We ran HSE06+D3 on Br$_{2}$H$_{2}$Se$_{2}$TiZr in R3m, No. 160 ((2,2) superlattice) and found that its cell volume per atom is 18.0 Å3/atom.
We ran r2SCAN meta-GGA on LaCoSi3 in I4mm and found that its cell volume per atom is 16.7 Å3/atom.